formula & symmetry & theory & remark & energy required to release solid manganese [eV per Mn atom] \\
\hline
Mn$_{4}$Rh$_{2}$IrPt & I4/mmm & DFT-r2SCAN & the crystal is unstable & 0.76 \\